Calculated properties

PdAl (P213), Zn substituting for Pd, 1 in 16 by r²SCAN+rVV10 (remark: doubtful) → substitutional energy 1.33 eV
Rb₂KAg₃Sb₂ (R3̄m, no. 166), substitutional sodium on the potassium site, 1 in every 4 substituted by HSE06 (remark: doubtful: it includes the strain energy of another functional's geometry) → substitutional energy 0.69 eV
rock-salt AlN, substitutional antimony on the aluminum site, 1 in every 27 substituted by SCAN (remark: doubtful: it includes the strain energy of another functional's geometry) → substitutional energy 10.09 eV
C11b Cr₂Al, substitutional copper on the chromium site, 1 in every 18 substituted by r2SCAN → substitutional energy 0.21 eV
Cu₄O₃ (I4₁/amd, no. 141), substitutional tungsten on the copper site (4-fold site), 1 in every 16 substituted by BEEF-vdW (remark: doubtful: it includes the strain energy of another functional's geometry) → substitutional energy -0.91 eV
Ti₂ZnSb₃ (P4̄m2, no. 115), substitutional gold on the zinc site, 1 in every 4 substituted by HSE06 → substitutional energy 0.12 eV
Zr₆PtSb₂ (P31m, no. 157), substitutional arsenic on the antimony site, 1 in every 12 substituted by r²SCAN+SOC → substitutional energy -0.55 eV
phenacite-type Ge₃N₄, substitutional tellurium on the germanium site, 1 in every 12 substituted by HSE06 → substitutional energy 5.36 eV
VNi₃Se₄ (P4̄3m, no. 215), substitutional platinum on the nickel site, 1 in every 12 substituted by PBEsol → substitutional energy 0.37 eV
Ca4PdN2 (Cmcm), Ba substituting for Ca (4-fold site), 1 in 16 by WC (remark: doubtful: it includes the strain energy of another functional's geometry) → substitutional energy 0.69 eV
Ca2MgSi2O7 (P-421m), Cu substituting for Mg, 1 in 4 by r2SCAN → substitutional energy 5.07 eV
Ti3Ni4 (R-3), Na substituting for Ni (14-fold site), 1 in 16 by PBEsol → substitutional energy 2.82 eV
RuRhCoAl3 (P3m1), Fe substituting for Al (next to 6 Al, 3 Co, 2 Rh and 3 Ru), 1 in 18 by r2SCAN (remark: doubtful) → substitutional energy 1.39 eV
Ba₂Sr₃Ga₅Sn (P6̄m2, no. 187), substitutional arsenic on the tin site, 1 in every 4 substituted by PBEsol (remark: doubtful) → substitutional energy -0.51 eV
wurtz-stannite Cu₂CdSiS₄, substitutional platinum on the silicon site, 1 in every 4 substituted by optPBE-vdW (remark: doubtful: it includes the strain energy of another functional's geometry) → substitutional energy 2.74 eV
ScInTe₃ (Cc, no. 9), substitutional yttrium on the scandium site, 1 in every 6 substituted by PET-OMat-S (machine-learned potential) (remark: doubtful: it includes the strain energy of another functional's geometry) → substitutional energy -0.49 eV
Ga₃PAsSb (Pm, no. 6), substitutional cadmium on the gallium site (site 6 of 6), 1 in every 12 substituted by r2SCAN → substitutional energy 0.89 eV
WMo₃SSe₇ (P3m1, no. 156), substitutional vanadium on the molybdenum site (site 1 of 3), 1 in every 12 substituted by r²SCAN+rVV10 (remark: doubtful: it includes the strain energy of another functional's geometry) → substitutional energy -0.01 eV
Ag2VAsO6 (P-1), Ti substituting for V, 1 in 4 by r2SCAN → substitutional energy -0.38 eV
Ge₄SeTe₃ (Cm, no. 8), substitutional antimony on the tellurium site (site 2 of 2), 1 in every 9 substituted by PET-OMAD-S (machine-learned potential) → substitutional energy 0.51 eV
orthorhombic AgAlO₂, substitutional bromine on the oxygen site (2-fold site), 1 in every 16 substituted by r²SCAN+rVV10 → substitutional energy 3.51 eV
FeCr₂Te₄ (C2/m, no. 12), substitutional bismuth on the tellurium site (5-fold site), 1 in every 16 substituted by mBEEF (remark: doubtful: it includes the strain energy of another functional's geometry) → substitutional energy 0.92 eV
MoPt₃ (P4/mmm, no. 123), substitutional manganese on the molybdenum site, 1 in every 9 substituted by PBEsol → substitutional energy 0.40 eV
Ge₅Si₃ (P4̄m2, no. 115), substitutional indium on the germanium site (site 3 of 3), 1 in every 20 substituted by HSE06 (remark: doubtful: it includes the strain energy of another functional's geometry) → substitutional energy 1.04 eV